According to DFT (r2SCAN), a (110)-oriented Nb₈Rh surface in I4/mmm, No. 139 (slab thickness = 20.5 Å) has a work function of 4.6 eV.
According to DFT (r2SCAN), the (001) surface of MgSc6Ir5 in Immm (20.6 Å film) has a surface energy γ of 1.9 J/m2.
According to hybrid DFT (HSE06), a (110)-oriented Ti₂NbPd surface in P4/mmm, No. 123 (slab thickness = 9.0 Å) has a work function of 4.1 eV.
According to r2SCAN+SOC, a (101)-oriented Ca₃Ag₂Zn surface in P4/mmm, No. 123 (slab thickness = 13.8 Å) has a density of electronic states g(E) within roughly 0.2 eV on either side of the Fermi level of 0.615 states/eV per atom.